alpha-germanium monotelluride, boron atom occupying a germanium lattice site; r2SCAN+rVV10; B–Te nearest-neighbour bond length for charge +1: 2.20 Å; Δr(B) from the lattice site, q = +1: 1.10 Å; B–Te nearest-neighbour bond length for charge 0: 2.24 Å; Δr(B) from the lattice site, q = 0: 0.87 Å; B–Te nearest-neighbour bond length for charge -1: 2.40 Å; Δr(B) from the lattice site, q = -1: 0.46 Å
trigonal tellurium in P3$_{1}$21, no. 152, boron interstitial; r2SCAN+rVV10; B–Te nearest-neighbour bond length for charge +1: 2.20 Å; B–Te nearest-neighbour bond length for charge 0: 2.21 Å; B–Te nearest-neighbour bond length for charge -1: 2.23 Å